First-principles data

CdIrO$_{6}$Sr$_{3}$ (R$\bar{3}$c) by r²SCAN with the gap of HSE06, with independent particles → film extinction coefficient at 248 nm 0.40, film n at 248 nm 2.19
ordered ZnTe$_{0.25}$S$_{0.75}$ (Pmn2$_{1}$) by phonons at Γ and the response to a field (r²SCAN+rVV10) → static relative permittivity supplied to AMSET 9.1, effective polar phonon frequency in energy units 38 meV
Li$_{4}$O$_{5}$Re (I4/m) by DFT (r2SCAN) → shear modulus of elasticity 69 GPa, elastic modulus 164 GPa
Cu$_{2}$Ga$_{2}$S$_{3}$Se (C2), temperature: 900, bands: hse06, carriers: holes, doping: 19 by strained cells' levels (r²SCAN, without spin-orbit coupling) → deformation potential constant for holes 1.7 eV
Ge$_{3}$Nb$_{5}$ (I4/mcm) by G0W0@r²SCAN → hot-electron lifetime at 2 eV (G0W0) 7.5 fs, G₀W₀ IMFP for 2 eV electrons 2.0 nm, G₀W₀ IMFP for 5 eV electrons 0.5 nm, G0W0 hole lifetime at 2 eV 6.4 fs, G0W0 hole inelastic mean free path at 2 eV 1.02 nm
Li3AlH6 (R-3), temperature: 300, mass of: H, mass: 4.7 by Boltzmann equation in r²SCAN, with H's mass set to 4.7 → directionally averaged κ$_{L}$ at 300 K from the r2SCAN phonon BTE with one element's mass altered 4.51 W/(m·K), largest eigenvalue of κ$_{lat}$ (r2SCAN, phonon BTE, T = 300 K, one element's mass altered) 4.57 W/(m·K), κ$_{lat}$ along the lowest-conductivity axis (T = 300 K, BTE, r²SCAN, mass of one atomic species changed) 4.47 W/(m·K), ratio of maximum to minimum directional lattice thermal conductivity at 300 K from the Boltzmann transport equation with r2SCAN and an altered atomic mass for one element 1.02, direction-averaged κ$_{L}$ at 300 K without isotope scattering (r2SCAN phonon BTE, modified atomic mass for one element) 4.52 W/(m·K), mean relative phonon linewidth at 300 K (BTE, r2SCAN, one element's mass changed) 4.57 %
Ba$_{2}$Se$_{4}$Th(110) surface (Pbam) by r²SCAN+rVV10 → IP 3.51 eV
AlFe$_{4}$Ge (P3m1) by DFT (r2SCAN) → D$_{calc}$ 7.29 g/cm³, energy relative to competing phases 100 meV atom⁻¹, cohesive energy 4.40 eV atom⁻¹, density of states at the Fermi level 0.84 per eV per atom